Calculated properties

At the r²SCAN ΔSCF on r²SCAN+rVV10 geometries level, a surface Al atom (bonded to 4 O; 2.4 Å below the adsorbate-free surface's top heavy atom) beside reacted SiCl4 (split into Cl2Si (on O) and 2 × Cl (on Al)) on bare non-crystalline Al2O3 (coverage = 0.90/nm2) (remark: its lab check passed, but had no case like this; one small patch, and a learned potential made the glass; other products may be lower) shows an Al 2p3/2 relative binding energy (substrate line set to zero) of 0.62 eV, a ΔBE_initial(Al 2p3/2) vs. substrate peak of 0.55 eV and a final-state contribution to the Al 2p3/2 core-level shift relative to the substrate peak of 0.07 eV.

At the r²SCAN ΔSCF on r²SCAN+rVV10 geometries level, a surface Al atom (bonded to 3 N, and to F of the adsorbate; 0.1 Å below the adsorbate-free surface's top heavy atom; one of 2 alike) beside reacted SiF4 (split into F3Si (on Al and N) and F (on Al)) on clean AlN(10-10) slab (coverage = 1.08/nm2) (remark: its lab check passed, but had no case like this; other products may be lower) shows an Al 2p3/2 relative binding energy (substrate line set to zero) of 0.89 eV, a ΔBE_initial(Al 2p3/2) vs. substrate peak of 0.55 eV and a final-state contribution to the Al 2p3/2 core-level shift relative to the substrate peak of 0.34 eV.

At the RPBE ΔSCF on r²SCAN+rVV10 geometries level, a surface Al atom (bonded to 6 Ni and 4 Al, and to Cl of the adsorbate; 0.1 Å above the adsorbate-free surface's top heavy atom; one of 3 alike) beside reacted GeCl4 (split into Cl3Ge (on Al and Ni) and Cl (on Al and Ni)) on bare NiAl(110) (coverage 1.08 per nm²) (remark: its lab check passed, but had no case like this; other products may be lower) shows an Al 2p3/2 relative binding energy (substrate line set to zero) of 0.39 eV.

At the PBEsol ΔSCF on r²SCAN+rVV10 geometries level, an Al atom (in CH3Al; bonded to C, and to 3 Si and 3 Co of the surface) of reacted AlMe3 (split into CH3Al (on Co and Si) and 2 × CH3 (on Si)) on clean Si-Co-Si trilayer-terminated CoSi2(111) (coverage = 0.91/nm2) (remark: not checked against measurements; other products may be lower) shows a core-level Al 2p3/2 binding-energy shift (relative to Al bonded to 3 C in gaseous AlMe3, after adding the adsorbate-free surface's work function) of -1.45 eV.